crystal  case  method  remark  result
pair of neutral Mn and Tc atoms in vacuum  lowest electronic state found, relative to the separate atoms  scalar-relativistic MP2  not checked against measurements; far from CCSD(T), as second order isn't enough  interatomic potential at 1.3 Å 10.73 eV
the reaction SiH2F2* → SiH2F* + F* on Si-terminated tetragonal WSi2(112)  -  rev-vdW-DF2  not checked against measurements  ΔE$_{rxn}$ (species adsorbed separately) -0.97 eV